Formula  System  Method  Remark  ⟨ICOHP⟩ before modification (intact back bonds to F and O, surface Hf receiving 1 added F) [eV]
a rearranged form of amorphous HfO2 with F, after adsorbing 6.7 HF per nm²  1.20 nm² cell  r²SCAN+rVV10  a rebuilt layer, which a real surface needn't reach; from a provisional projection; one patch of a glass that a learned potential made  -4.98